Simulation summary

formula; space group; functional; formation energy from the elements [eV per atom]
Zr₃Cu₄Sn₄; Immm; r2SCAN; -0.29